Simulation summary

## trigonal Mg3Pd4Al2 (No. 164), (0001) face, 8.4 Å thick film
DFT (PBEsol) results
DOS within ~0.2 eV of E_F: 0.346 states/eV per atom

## tetragonal Sc2MoMn (No. 99), (110) face, 4.3 Å thick film
r²SCAN+rVV10 results
DOS within ~0.2 eV of E_F: 1.422 states/eV per atom

## orthorhombic Zr3RuO (No. 63)
DFT (r2SCAN) results
DOS within ~0.2 eV of E_F: 0.513 states/eV per atom
modulus of rigidity (Hill average): 69.62 GPa
polycrystalline Young's modulus (Hill): 183.3 GPa
ν_VRH: 0.317
aggregate compressional wave velocity V_P: 5.795 km/s
isotropic aggregate V_S: 3.002 km/s

## Mg2AuAg, thin (110)-oriented layer, approximately 9 Å thick
hybrid DFT (HSE06) results
DOS within ~0.2 eV of E_F: 0.293 states/eV per atom

## tetragonal MgNb2Rh3 (No. 123)
DFT (PBEsol) results
DOS within ~0.2 eV of E_F: 0.858 states/eV per atom

## trigonal Zr4Sn2CN (No. 164), (11-20) face, 5.0 Å thick film
DFT (PBEsol) results
DOS within ~0.2 eV of E_F: 0.706 states/eV per atom

## Sc6Se5S (C2/m), (010) surface, 11.4 Å film
DFT (r2SCAN) results
DOS within ~0.2 eV of E_F: 0.307 states/eV per atom

## Ra2LuMoO6 (Fm-3m), (110) surface, 11.8 Å film
DFT (r2SCAN) results
DOS within ~0.2 eV of E_F: 0.560 states/eV per atom

## monoclinic CaIn3Bi2 (No. 15), (001) face, 13.2 Å thick film
WC results
DOS within ~0.2 eV of E_F: 0.374 states/eV per atom

## SrCaAuZn (Amm2)
DFT (PBEsol) results
DOS within ~0.2 eV of E_F: 0.653 states/eV per atom
average v_F: 4.165 10⁵ m/s

## tetragonal FeRh2Ge (No. 139), (100) face, 4.0 Å thick film
DFT (PBEsol) results
DOS within ~0.2 eV of E_F: 1.049 states/eV per atom
spin polarization near the Fermi level: -44.94 %
maximum site-projected spin moment: 3.213 μ_B

## hexagonal Ti2TaCu6 (No. 191), (10-10) face, 12.6 Å thick film
HISS results
DOS within ~0.2 eV of E_F: 0.496 states/eV per atom

## LaY2Sc2, thin (101)-oriented layer, ~12 Å thick, indexed on the ordered crystal's axes
DFT (r2SCAN) results
DOS within ~0.2 eV of E_F: 1.468 states/eV per atom

## tetragonal Ti4Nb4Rh (No. 139), (100) face, 9.6 Å thick film
SG4 results
DOS within ~0.2 eV of E_F: 1.192 states/eV per atom

## rhombohedral Ba2PtSi (No. 160), (11-20) face, 6.5 Å thick film
DFT (PBEsol) results
DOS within ~0.2 eV of E_F: 1.126 states/eV per atom

## Cr3Pd7 (C2/m), (100) surface, 13.5 Å film
DFT (r2SCAN) results
remark: not the ground state
DOS within ~0.2 eV of E_F: 0.971 states/eV per atom
spin polarization near the Fermi level: 60.11 %
maximum site-projected spin moment: 3.748 μ_B

## VMo2 (C2/m), (001) surface, 17.4 Å film
DFT (PBEsol) results
DOS within ~0.2 eV of E_F: 0.678 states/eV per atom

## Y5P4Sb (R-3m), (11-20) surface, 8.0 Å film
DFT (r2SCAN) results
DOS within ~0.2 eV of E_F: 0.114 states/eV per atom

## cubic ScHfIrCu (No. 216), (110) face, 11.4 Å thick film
rev-vdW-DF2 results
DOS within ~0.2 eV of E_F: 0.738 states/eV per atom

## CoRuP2 (P21/m)
r²SCAN+rVV10 results
DOS within ~0.2 eV of E_F: 0.298 states/eV per atom

## tetragonal NiZrP2 (No. 129), (100) face, 3.6 Å thick film
AM05 results
DOS within ~0.2 eV of E_F: 0.473 states/eV per atom

## tetragonal Ti3TaIn2 (No. 123)
OFR2 results
DOS within ~0.2 eV of E_F: 0.677 states/eV per atom

## Ti6NiAs2, thin (10-10)-oriented layer, ~12 Å thick, indexed on the ordered crystal's axes, outermost Ti replaced by Nb
DFT (r2SCAN) results
DOS within ~0.2 eV of E_F: 0.989 states/eV per atom

## Nb2W2Mo3 (C2/m), (001) surface, 7.0 Å film
SG4 results
remark: doubtful
DOS within ~0.2 eV of E_F: 0.908 states/eV per atom

## tetragonal YCo2Ge2 (No. 139), (100) face, 3.9 Å thick film
DFT (PBEsol) results
DOS within ~0.2 eV of E_F: 0.975 states/eV per atom

## tetragonal U2PtC2 (No. 139), (110) face, 9.8 Å thick film
DFT (PBEsol) results
DOS within ~0.2 eV of E_F: 1.902 states/eV per atom
spin polarization near the Fermi level: 73.01 %
maximum site-projected spin moment: 1.180 μ_B

## cubic CuAlGe (No. 216), (110) face, 4.1 Å thick film
TM results
DOS within ~0.2 eV of E_F: 0.273 states/eV per atom

## orthorhombic Hf2Zn2Ga (No. 65)
DFT (PBEsol) results
DOS within ~0.2 eV of E_F: 0.455 states/eV per atom

## tetragonal BaLaNiRuO6 (No. 82), (100) face, 8.3 Å thick film
DFT (PBEsol) results
DOS within ~0.2 eV of E_F: 0.326 states/eV per atom
spin polarization near the Fermi level: 10.20 %
maximum site-projected spin moment: 1.386 μ_B

## Sc3RuCo2Sn3 (P-62m), (10-10) surface, 6.4 Å film
vdW-DF2 results
DOS within ~0.2 eV of E_F: 0.934 states/eV per atom
maximum site-projected spin moment: 0.001 μ_B

## MoCoGe, (001) film, about 14 Å thick (on the ordered crystal's own axes)
hybrid DFT (HSE06) results
DOS within ~0.2 eV of E_F: 0.558 states/eV per atom

## ZrAu2, thin (100)-oriented layer, t ≈ 7 Å, outermost Au atoms replaced with Pd
BLYP results
DOS within ~0.2 eV of E_F: 1.278 states/eV per atom